Calculated properties

[HSE06] BeI4Mg (I4_1/a): calculated energy band gap = 4.4 eV
[HSE06] PRb3 (P6_3/mmc): calculated energy band gap = 0.5 eV
[r2SCAN+U] Li5Cr7Mo4O19 (P1): calculated energy band gap = 2.7 eV
[r²SCAN] AsBeNi4 (P4/nmm): calculated energy band gap = 0.0 eV
[PBE0] Cs2TiF6 (Fm-3m): calculated energy band gap = 8.2 eV
[GW (G0W0 from r2SCAN)] wurtzite AlP, start: r²SCAN: calculated energy band gap = 3.0 eV; vs measured: AlP (F-43m): band gap = 2.5 eV (0 K)
[HSE06] BiCd2I7 (C2): calculated energy band gap = 3.6 eV
[GW (G0W0 from HSE06)] 1T-CCl2Lu2, start: HSE06: calculated energy band gap = 2.0 eV